Calculated properties

DFT (LDA) predicts that Ni3Au4 [Cm] (FM) has a net magnetic moment μ of 0.1 μB per atom.